crystal & symmetry & case & theory & result \\
\hline
monoclinic Cu5Ge & P2/m & - & r2SCAN & density of states within about 0.4 eV of the Fermi level 0.298 states/eV per atom \\
orthorhombic CdZn3Au4La2 & C222 & - & LDA & density of states within about 0.4 eV of the Fermi level 0.548 states/eV per atom \\
monoclinic Sn2ReTiS8 & C2/m & lattice parameters set to ZrReSn2S8 values & r2SCAN+D3(BJ) & density of states within about 0.4 eV of the Fermi level 0.467 states/eV per atom \\
monoclinic Ni3Pt6CoFe2 & C2/m & - & rev-vdW-DF2 & density of states within about 0.4 eV of the Fermi level 1.133 states/eV per atom; spin polarisation near the Fermi level -49.87 %; largest spin moment on one atom 3.069 μB \\
hexagonal NbTaN2 & P-6 & - & MS0 & density of states within about 0.4 eV of the Fermi level 0.152 states/eV per atom \\
monoclinic Zr2VSe2S4 & C2/m & - & LDA & density of states within about 0.4 eV of the Fermi level 0.492 states/eV per atom; spin polarisation near the Fermi level 64.75 %; largest spin moment on one atom 0.986 μB \\
orthorhombic GaIn2Ru6Nb3 & Immm & - & PBEsol & density of states within about 0.4 eV of the Fermi level 0.209 states/eV per atom; shear modulus (Hill average) 109.2 GPa; Young's modulus (Hill average) 284.5 GPa; highest zone-centre vibration of the computed cell 242.2 cm⁻¹; energy of mixing from NbRu2Ga and NbRu2In in the Fm-3m structure 6.675 meV/atom; Poisson's ratio (Hill average) 0.302 \\
tetragonal Pt2MgYSb2 & P-4m2 & - & TM & density of states within about 0.4 eV of the Fermi level 0.325 states/eV per atom; energy of mixing from MgPtSb and YPtSb in the F-43m structure 36.35 meV/atom \\
tetragonal Co2CaB2N & I4/mmm & - & PBEsol & density of states within about 0.4 eV of the Fermi level 0.667 states/eV per atom; spin polarisation near the Fermi level -27.34 %; largest spin moment on one atom 0.295 μB \\
tetragonal CuVAs & P4/nmm & - & optPBE-vdW & density of states within about 0.4 eV of the Fermi level 0.631 states/eV per atom \\
tetragonal LaCaBa10 & I4/mmm & (100) biaxial strain, ε = +2% & mBEEF & density of states within about 0.4 eV of the Fermi level 1.606 states/eV per atom; energy relative to the unstrained cell 1.803 meV/atom; mean in-plane stress, positive in tension 0.328 GPa \\
monoclinic InAg2 & C2/c & - & r2SCAN & density of states within about 0.4 eV of the Fermi level 0.269 states/eV per atom \\